First-principles data

Crystal & Symmetry & System & Theory & Remark & Result \\
\hline
tetragonal WSi2 & I4/mmm, No. 139 & freestanding 1.14-nm-thick (110)-oriented thin film, 5 atomic layers thick, top surface covered by an ordered chlorine overlayer at 5.6 atoms nm⁻² & PBEsol on rescaled r2SCAN geometries & this method missed its lab check on elements' work functions & work function Φ averaged over both faces 5.08 eV \\
cubic RhAl & Pm-3m, No. 221 & freestanding 5.05-nm-thick (110)-oriented thin film, 24-layer slab & PBEsol on rescaled r2SCAN geometries & this method missed its lab check on elements' work functions & Φ 4.99 eV \\